{"compound": "isolated W adatom on C11b-phase WSi2(101) with Si surface termination", "system": "bulk-truncated surface, most stable termination", "method": "PBEsol", "remark": "not checked against measurements; this ideal face wouldn't be stable in equilibrium; may not be converged with the cell's size", "effective formation energy with chemical potentials set by the stoichiometric bulk crystal at 300 °C [eV]": 2.23}